Calculated properties

compound, space group, system, theory, remark, result, measured
WMoS2Se2, P-6m2, -, r2SCAN+D3(BJ)-ATM, -, mh* (harmonic average over directions) 0.783 m0; Voigt–Reuss–Hill shear modulus 37.05 GPa; E_Hill 89.95 GPa; elastic stiffness constant C11 217.2 GPa; elastic stiffness constant C12 51.28 GPa, -
ordered In0.25Ga0.375Al0.375N, "Pm, No. 6", (100)-plane biaxial strain: +1%, DFT (PBEsol), -, mh* (harmonic average over directions) 0.510 m0; strain energy Es 2.131 meV/atom; average in-plane stress (tensile positive) 2.954 GPa, -
VAsO5, "P-1, No. 2", "under biaxial strain of +3% in the (001) plane, other dimensions fixed", PBE+D3(BJ), doubtful, mh* (harmonic average over directions) 7.888 m0, -
ordered In0.125Ga0.75Al0.125N, "Cm, No. 8", -3% strain applied along the [100] axis, PBEsol+D3(BJ), -, mh* (harmonic average over directions) 0.492 m0, -
alumotantite (AlTaO4), -, "under biaxial strain of +1% in the (001) plane, other dimensions fixed", DFT-LDA, -, mh* (harmonic average over directions) 1.425 m0, -
orthorhombic ZnSiN2, -, +1% strain applied along the [100] axis, DFT (PBE), -, mh* (harmonic average over directions) 1.166 m0; strain energy Es 0.851 meV/atom; uniaxial tensile stress (negative in compression) 3.029 GPa, -
AsAlO3, R3m, -, DFT (PBE), -, mh* (harmonic average over directions) 1.446 m0; Voigt–Reuss–Hill shear modulus 43.80 GPa; E_Hill 115.0 GPa; elastic stiffness constant C11 247.5 GPa; elastic stiffness constant C12 106.8 GPa, -
GeO, -, sheet, DFT (PBEsol), doubtful, mh* (harmonic average over directions) 1.762 m0, -
ordered Hf0.25Ti0.75O2, "C2/m, No. 12", shear strain of +1.2% between the [001] and [010] directions, r2SCAN meta-GGA, -, mh* (harmonic average over directions) 2.333 m0; strain energy Es 0.606 meV/atom; stress in shear 1.478 GPa, -
ordered Ge0.25Si0.75O2, "Pmmm, No. 47", external pressure of 5 GPa, DFT-LDA, -, mh* (harmonic average over directions) 1.237 m0, -
B3NP2, "Imm2, No. 44", (100)-plane biaxial strain: +3%, DFT-LDA, -, mh* (harmonic average over directions) 0.301 m0, -
ordered In0.8Al0.2P, "Imm2, No. 44", -, DFT (PBEsol), -, mh* (harmonic average over directions) 0.165 m0, -
InAl3O6, R3, -, DFT (PBEsol), doubtful, mh* (harmonic average over directions) 2.101 m0, -
8H-ZnS, -, (0001)-plane biaxial strain: -0.8%, r2SCAN meta-GGA, -, mh* (harmonic average over directions) 0.466 m0; strain energy Es 1.314 meV/atom; average in-plane stress (tensile positive) -1.265 GPa, unstrained ZnS (phase not stated): hole mass 0.59 m_e
WSeTe, P-6m2, "+3% biaxial strain in the (0001) plane, other dimensions held", vdW-DF-cx, doubtful: the gap is so narrow that the bands may be inverted, mh* (harmonic average over directions) 0.773 m0, -
ordered In0.75Ga0.25Se0.75S0.25, "P3m1, No. 156", -, PBE+D3(BJ), -, mh* (harmonic average over directions) 0.164 m0, -
ordered Al0.5Ga1.5O3, "Cm, No. 8", -, rSCAN, -, mh* (harmonic average over directions) 3.174 m0, -
SnO, -, "two-dimensional structure, εxx = +4.8%, other strain components zero, x ∥ shortest lattice vector", DFT (PBE), doubtful, mh* (harmonic average over directions) 3.656 m0, -
GeSiO4, P21/c, +1% uniaxial strain along [001], DFT (PBEsol), -, mh* (harmonic average over directions) 1.256 m0; strain energy Es 0.766 meV/atom; uniaxial tensile stress (negative in compression) 2.760 GPa, -
AlIn2Ga3N6, "Cm, No. 8", +1% strain applied along the [100] axis, WC, -, mh* (harmonic average over directions) 0.322 m0, -
Cd2P2O7, "C2/m, No. 12", external pressure of 3 GPa, DFT (PBE), -, mh* (harmonic average over directions) 1.525 m0, -
Sc2YAlO6, "R3, No. 146", -, DFT (PBE), doubtful, mh* (harmonic average over directions) 2.323 m0, -
Be2ZnF6, C222, +1.6% biaxial strain in the (001) plane, r2SCAN meta-GGA, -, mh* (harmonic average over directions) 4.047 m0; strain energy Es 0.749 meV/atom; average in-plane stress (tensile positive) 0.655 GPa, -
ScLaLuAlO6, "R3, No. 146", with the lattice vectors of ScLaBiAlO6, DFT (PBE), -, mh* (harmonic average over directions) 1.077 m0, -
GeSO3, "P21/m, No. 11", -, DFT-LDA, doubtful: it relaxed to a cell whose proportions differ from the given one's by over 8%, mh* (harmonic average over directions) 1.290 m0, -
monoclinic Ag2CO3, -, -, r2SCAN meta-GGA, doubtful, mh* (harmonic average over directions) 1.141 m0, -
LaBiGa2O6, I-42m, -, r2SCAN+rVV10, -, mh* (harmonic average over directions) 1.419 m0, -
cubic HfO2, Fm-3m, -, DFT (PBEsol), -, mh* (harmonic average over directions) 0.706 m0, -
LiGaF4, "R-3m, No. 166", -, DFT-LDA, doubtful, mh* (harmonic average over directions) 3.075 m0, -
YAlO3, Cm, -, rSCAN, doubtful, mh* (harmonic average over directions) 1.018 m0, -
Cu2O, "Pn-3m, No. 224", -, DFT-LDA, -, mh* (harmonic average over directions) 0.336 m0, hole mass 0.58 m_e (cyclotron resonance)
Sn5O6, "P21/c, No. 14", +2.4% strain applied along the [001] axis, vdW-DF-cx, -, mh* (harmonic average over directions) 0.773 m0, -